DFT results

r2SCAN meta-GGA run on BaPd3 (R-3m) finished: net moment = 0.06 μB per atom
r2SCAN meta-GGA run on EuCrO5H (P2_1/c) finished: net moment = 0.75 μB per atom